Computed values

Formula, Space group, System, Theory, Remark, Result
amorphous InGaZnO_x (In/Ga/Zn molar ratio 3/1/2), -, "O atom (bonded to 2 In, 1 Ga and 1 Zn; 3.14 Å from the defect) at interstitial H (charge -1; as a hydroxyl; nearest metals Zn at 2.4 Å, Zn at 2.5 Å, Ga at 2.9 Å, Ga at 3.2 Å and In at 3.3 Å)", LAK on r2SCAN geometries, "such values missed their lab check; a learned potential made the glass; it may ionize in a larger cell; metals trap two of the electrons, and in HSE06 such forms are almost never as stable as charge +1; includes a lasting rearrangement of the glass", ¹⁷O quadrupole coupling C_Q (eQV_zz/h) -2.28 MHz
amorphous Ga-Zn mixed oxide with a molar Ga-to-Zn ratio of 1:1, -, "O atom (bonded to 1 Ga and 3 Zn; 3.12 Å from the defect) at an O vacancy holding one H (charge +1; as H on metal; the missing O was bonded to 1 Ga and 2 Zn; nearest metals Zn at 1.7 Å, Zn at 2.0 Å, Ga at 2.9 Å, Ga at 3.0 Å and Ga at 3.4 Å)", HSE06 on r2SCAN geometries, such values missed their lab check; a learned potential made the glass, ¹⁷O quadrupole coupling C_Q (eQV_zz/h) 3.28 MHz
saddle point for N diffusing into stepped Ru(10-15), -, "the least strongly bound of 4.9 N/nm² adsorbed atoms (5 per cell), the others staying on the surface, on the path between its preferred site in the top 2.15 Å and its preferred site 2.15 to 4.3 Å below the surface", rev-vdW-DF2, -, height of N relative to the top atomic plane of the clean surface -3.14 Å; minimum N–Ru interatomic distance 1.82 Å; r(N···N) to the closest other N in the layer 4.24 Å; Bader effective charge of N -0.92 e
zinc-blende SiGe, -, "tantalum-for-silicon substitution (Ta_Si), an ordered alloy, charge -1, spin 1, about Td symmetry, nucleus: Si with 4 Ge at 2.39 to 2.40 Å, 7.87 Å from the atom with the most spin, mean of 12 alike", PBEsol on HSE06 geometries, the isotropic part lacks core polarization, ²⁹Si Fermi contact term -2.67 MHz; axial component b of the ²⁹Si hyperfine tensor (A∥ = a + 2b) 0.09 MHz
adsorbate-free Ir(111), -, "band of the rock of CH3 bonded to N (the 2nd highest in wavenumber of 3 such; one mode per cell) at the reacting site before the step NMe2* + H* → HNMe2 (earlier: HNMe2 dissociates at a bond to H), A_cell = 1.0 nm²", r2SCAN+rVV10, such values missed their lab check in r2SCAN+rVV10, harmonic vibrational frequency 1127 cm^-1; ω_harm (D in place of H) 925 cm^-1
"substitutionally Mo-doped MgZnO₂ (Pmc21), Mo_Mg on 3.12% of the Mg sites, 6.6×10²⁰ cm⁻³", -, "ordered alloy, periodic array of neutral dopants, at the undoped r2SCAN lattice, site symmetry 1, no spin-orbit coupling", r2SCAN, "the same calculation in HSE06 missed its lab check; another form is close in energy, and other methods may prefer it", "calculated shift in band-gap energy when the undoped host is given as many electrons, balanced by a uniform positive background charge -0.014 eV; blue shift of the absorption edge of the undoped host at the same electron concentration in jellium 0.747 eV; optical effective mass of the undoped host with the same number of electrons added in a jellium background 0.438 m_0; unscreened plasma energy E_p of the undoped host with an equal conduction-electron density on a uniform positive background 1.44 eV"
4H-SiC, P6₃mc, "boron-boron pair (B_Si–B_Si), 4H polytype, charge 0, C1 symmetry, local vibrational mode: the 3rd highest of 4, mostly of atoms other than the defect's B and B, in a phonon gap", HSE06 at r2SCAN's lattice, "its lab check passed, but had no case like this", harmonic frequency 705 cm^-1
otherwise H-covered Si(111), -, "band of the Si-H stretch of SiH bonded to three Si (one mode per cell) at the reacting site after the step Si2H6(g) → Si2H5* + H* (at two neighbouring top atoms (bare Si and bare Si)), 1.2 nm² cell", r2SCAN+rVV10, the product may have lower forms, harmonic vibrational frequency 2141 cm^-1; anharmonic wavenumber estimated from a Morse potential 2062 cm^-1; ω_harm (D in place of H) 1540 cm^-1
m-HfO₂, -, "hydrogen-tantalum pair (Hᵢ–Ta_Hf), charge-state-specific ground-state geometry", r2SCAN, the supercell may bias an open shell's anisotropy; not checked against measurements, "lowest eigenvalue of the elastic dipole tensor in charge state -1, with the Fermi level at the VBM (positive for lattice expansion) -3.5 eV; P_2 (principal elastic dipole components ordered P_1 ≤ P_2 ≤ P_3, positive = expansive), q = -1, E_F = E_VBM 2.1 eV; largest principal value of the elastic dipole tensor in charge state -1 with the Fermi level at the VBM (positive for lattice expansion) 6.3 eV"
"O-precovered W(110) (θ_O = 0.5 ML, 2×1, threefold hollows) after F adsorption to a coverage of 21.2 nm⁻²", -, A = 1.13 nm² per surface cell, r2SCAN+rVV10, "a rebuilt layer, which a real surface needn't reach; this method missed its lab check on level shifts", work function 6.49 eV; Δφ vs. the unmodified surface 1.36 eV
oxygen vacancy (V_O) close to the interface between amorphous La₂O₃ and amorphous SiO₂, -, "depth 4.9 Å in a-La₂O₃ from interface 2, site with 4 La bonds, Fermi level at the a-La₂O₃ valence-band maximum, referenced to O₂ molecules", HISS, one site in one model; the defect moves or rebonds away from this site; a lower structure may be missing; not checked against measurements, E_f (q = +2) -2.44 eV
bare wurtzite ZnO(10-10), -, "reaction SiCl3* → SiCl2* + Cl* (further dissociation; following Si2Cl6 → SiCl3* + SiCl3*; the grafted Si is bonded to one O of the surface; SiCl3 = trichlorosilyl), 1.34 nm² cell", HSE06-D3(BJ)//r2SCAN+rVV10, not checked against measurements, activation barrier 0.46 eV; energy barrier of the reverse step 1.19 eV
the aqueous reaction H3PO4 + AlCl2(AsH2)(H2O) → P(O)(OH)2(OAlCl2(H2O)) + AsH3, -, "undissociated molecules at 1 mol/L in pure water, no explicit solvent", ωB97M-V/C-PCM//B3LYP-D4, checked against only a few measurements, G(products) − G(reactants) at 25 °C -118.4 kJ mol⁻¹
a-Si₃N₄ with 4.3 NH₂/nm² and 4.3 NH/nm², -, "F atom (in C4F5; bonded to C; F-C 1.37 Å; one of 3 alike) of reacted hexafluorobutadiene (split into C4F5 (on N) and F (on Si)), surface concentration Γ = 0.86 nm⁻²", PBEsol ΔSCF on r2SCAN+rVV10 geometries, "not checked against measurements; one small patch, and a learned potential made the glass; the surface is metastable, as it has a lower form; other products may be lower; less sure, as electrons probably drifted into a level that the hole pulls down", "core-level F 1s binding-energy shift (relative to F bonded to C in gaseous C4F6, a weighted mean over 6 such atoms) -3.10 eV"
tetragonal perovskite BaTiO₃, -, palladium-for-barium substitution (Pd_Ba), HSE06, the perfect host is probably unstable at 0 K, "maximum stable charge state, q_max 2 e"
TiSi2, Cmcm, "I trapped at a vacancy of Ti, I next to 10 Si and 3 Ti, one Si atom moved from its own site to a site of Ti", r2SCAN, -, closest I-Si contact 2.70 Å; closest I-Ti contact 2.71 Å; distance from I to the nearest ideal Si lattice site (vacant) 0.08 Å